DFT results

intermetallic InLaPd$_2$ in R$\bar{3}$m, no. 166; PET-MAD-S 1.6 (machine-learned potential) (remark: without LO-TO splitting); highest zone-center phonon frequency 170 cm-1
ScB$_2$N$_3$ in P6$_3$/m, no. 176; r2SCAN+rVV10; formation energy -1.22 eV/atom
intermetallic FeNi$_2$Au in R$\bar{3}$m, no. 166, -0.75% (0001) biaxial strain; PBEsol+DMFT; largest lasting moment of a d shell in the paramagnet 2.523 μB; largest instantaneous moment of a d shell 2.755 μB
intermetallic Mg$_2$Pt$_9$Ru in P4/mmm, no. 123; DFT-PBEsol; lowest optical phonon at the zone centre (negative if imaginary) 58.33 cm⁻¹